Calculated properties

Calculations on Na2CdSTe (P3m1) with rVV10 yield a hole mass (harmonic mean over directions) of 0.309 m_e, a shear modulus (Hill average) of 13.64 GPa, a Young's modulus (Hill average) of 35.26 GPa, an elastic constant C11 of 53.46 GPa and an elastic constant C12 of 26.70 GPa.
With r²SCAN, we obtain for Ca2MgO3 (P-3m1) a mean electron mass of 0.69 m_e.
With PET-MAD-S 1.6 (machine-learned potential), we obtain for S1 Sc2 Se2 (C2/m, #12) a bulk modulus of 52 GPa.
Calculations on Sn2 Te3 (P$\bar{3}$m1, #164) with rVV10 yield an energy of formation of -0.21 eV/atom.